DFT results

* ZnGa<sub>2</sub>Se<sub>4</sub> (Fd-3m), -3% uniaxial deformation along [110]: hybrid DFT (HSE06) volume 22 A^3/atom
* Ti<sub>2</sub>Pt<sub>3</sub>S<sub>3</sub>Se<sub>7</sub> (P3m1), 1 GPa: r²SCAN+D3(BJ) volume 20 A^3/atom
* cubic ZnO<sub>2</sub>, -3% uniaxial deformation along [111]: DFT (PBEsol) volume 10 A^3/atom
* Hf<sub>4</sub>Se<sub>7</sub>Te (P3m1), (0001)-plane biaxial strain: -1.5%: rVV10 volume 26 A^3/atom
* MgVF6 (C2/m), +2% biaxial strain in the (100) plane: DFT (PBEsol) volume 14 A^3/atom
* WMoSSe<sub>2</sub>Te (P3m1): r²SCAN+D3(BJ) volume 21 A^3/atom
* NbS<sub>2</sub> (P-6m2), 1 GPa: r²SCAN+D3(BJ) volume 20 A^3/atom
* Ga<sub>4</sub>NP<sub>2</sub>As (Pm): DFT (r2SCAN) volume 18 A^3/atom